DFT results

- the reaction cod* + O* → cyclo[CH2CH2CHCHCH2CHCHCH]* + OH* on Cu(111), cod: 1,5-cyclooctadiene: r2SCAN+rVV10//rev-vdW-DF2 (remark: not checked against measurements) surface reaction energy ΔE, each adsorbate in its own cell -0.30 eV
- Ge:Bi (Fd-3m, [Bi] = 3.4×10²⁰ cm⁻³, 0.781% of Ge sites), periodically repeated neutral dopants, lattice constants fixed at the undoped r2SCAN values, no SOC, L-point conduction band edge: HSE06 on r2SCAN geometries (remark: not checked against measurements; the band edge that is followed isn't the host's outermost in this method) calculated EC − EV of the undoped host 0.736 eV
- the gas-phase ion-pair formation e⁻ + MnCp(OH) → MnCp⁺ + OH⁻ + e⁻: PBE0-D3(BJ)//ωB97X-D3(BJ) (remark: not checked against measurements) thermochemical threshold at 0 K 9.17 eV
- Si–Si scission by aqueous N(CH3)4⁺/OH⁻ in Si(OH)3-SiH3 (Si cluster model), 3 additional explicit water molecules, 1 M preassociated etchant, associative pathway: ωB97M-V/SMD//B3LYP-D4 (remark: this method missed its lab check) electronic energy of the product complex relative to the isolated reactants -186.8 kJ mol⁻¹
- dissociation of adsorbed OH into adsorbed H and O on Si-terminated TaSi2(10-12): r2SCAN+rVV10//rev-vdW-DF2 (remark: not checked against measurements; the surface itself rearranges) surface reaction energy ΔE, each adsorbate in its own cell -0.70 eV
- bare (110) face of tungsten, bis(cyclopentadienyl)dimethylhafnium adsorbed on a full inhibitor layer of ethanol (bound by EtOH → C2H5O* + ½ H2; 6.7 per nm²), supercell area of 1.48 nm²: transition-state theory on optB88-vdW//r2SCAN+rVV10 (remark: not checked against measurements; with estimated vibrations) molecular desorption activation energy from the local Arrhenius slope at 250 °C 0.66 eV, log10 of the molecular desorption rate constant in s⁻¹ at 150 °C 9.9, log10 of the molecular desorption rate constant in s⁻¹ at 250 °C 11.4, log10 of the molecular desorption rate constant in s⁻¹ at 350 °C 12.4
- H/Si(111) (1 ML, on-top sites), ordered monolayer of the alkene C10H20 (Si-H* + R-CH=CH2 → Si-CH2CH2R*, R = octyl), molecular coverage 5.21 nm⁻², 2 per periodic cell: r2SCAN+rVV10 on rev-vdW-DF2 geometries (remark: not checked against measurements) SAM formation energy per molecule vs the unfunctionalized surface and gas-phase precursor (negative if exothermic) -1.62 eV
- gaseous GaMe2(O2CH), name: (formato)dimethylgallium: r2SCAN-D4//ωB97X-D3(BJ) (remark: not checked against measurements) vertical ionization energy 9.84 eV, AIE 9.01 eV, adiabatic electron affinity (anion optimises to a rearranged structure) 0.13 eV, anion VDE (rearranged anion structure) 1.86 eV
- perovskite SrTiO3 with 1 Zr for Ti in 4 formula units, (001) film at -1% biaxial strain, space group P1, pseudocubic axes a ≤ b: r2SCAN+rVV10 (remark: not checked against measurements; for one orientation of the dopants) lattice parameter a 3.913 angstrom, lattice constant b 3.913 angstrom, lattice constant c 4.014 angstrom, formula-unit volume 61.48 Å³, average cation–anion–cation bond angle between linked octahedra 169.3 °
- reaction Ru(Cp)* + H* → Ru* + CpH* on Ru(0001): rev-vdW-DF2 (remark: this method puts whole depositions too far uphill) surface reaction energy ΔE, each adsorbate in its own cell 0.64 eV
- acid hydrolysis of the Si–N bond in the SiCN cluster model Si(NH2)3-N(CH3)2 by aqueous H3O⁺, associative attack at 1 molar etchant, with 3 more water molecules included explicitly: ωB97M-V/SMD//B3LYP-D4 (remark: this method missed its lab check) ΔG of the product complex vs. separated reactants (25 °C) -145.2 kJ mol⁻¹
- reactant complex of the gas-phase reaction Al(CH3CH(CH3)O)(CH3)2 + SiH3OH → Al(CH3CH(CH3)O)(OSiH3)(CH3) + CH4, singlet; second reactant: a molecular model of a lone silanol, in its smallest model; surface modeled: silica: PBE0-D3(BJ)//ωB97X-D3(BJ) (remark: not checked against measurements) H(298 K) − ΣH(free reactants, 298 K) -100.5 kJ mol⁻¹